DFT results

When RuCu3Zn4 (space group P4/mmm) is calculated with DFT (r2SCAN), the electronic density of states near the Fermi level (within about 0.4 eV) is 0.348 states/eV per atom.